Computed values

We ran detailed balance with unit sticking on rev-vdW-DF2 on CF3CHO/Ir(100) (remark: this method missed its lab check on binding energies) and found that its log10 k_des(200 °C) in s⁻¹ is 3.3, its log10 k_des(300 °C) in s⁻¹ is 5.9 and its log10 k_des(400 °C) in s⁻¹ is 7.7.
We ran detailed balance with unit sticking on RPBE//rev-vdW-DF2 on AlCpCl2 adsorbed on Al/Ru-terminated RuAl(110) (remark: the same calculation in rev-vdW-DF2 missed its lab check on binding energies; an adsorbate's ring lies on the surface, and has nearly left its metal) and found that its log10 k_des(200 °C) in s⁻¹ is 3.1, its log10 k_des(300 °C) in s⁻¹ is 5.8 and its log10 k_des(400 °C) in s⁻¹ is 7.7.
When adsorbed CH3 on Al-terminated Ni2Al3(10-11) is calculated with detailed balance with unit sticking on r²SCAN+rVV10//rev-vdW-DF2 (remark: the same calculation in rev-vdW-DF2 missed its lab check on binding energies), the log10 k_des(200 °C) in s⁻¹ is -10.2, the log10 k_des(300 °C) in s⁻¹ is -5.7 and the log10 k_des(400 °C) in s⁻¹ is -2.6.
We ran detailed balance with unit sticking on rev-vdW-DF2 on Cu(dmap)2 adsorbed on Al-terminated θ-CuAl2(001) (dmap: 1-dimethylamino-2-propoxide) (remark: this method missed its lab check on binding energies; a bond is so stretched that an adsorbate may be little more than its pieces) and found that its log10 k_des(200 °C) in s⁻¹ is -31.0, its log10 k_des(300 °C) in s⁻¹ is -22.2 and its log10 k_des(400 °C) in s⁻¹ is -16.0.
When Al(CH3)2I on the Al/Cu-terminated η2-CuAl(001) surface, with a the longest and b the shortest cell axis is calculated with detailed balance with unit sticking on optB88-vdW//rev-vdW-DF2 (remark: the same calculation in rev-vdW-DF2 missed its lab check on binding energies), the log10 k_des(200 °C) in s⁻¹ is -0.2, the log10 k_des(300 °C) in s⁻¹ is 3.0 and the log10 k_des(400 °C) in s⁻¹ is 5.2.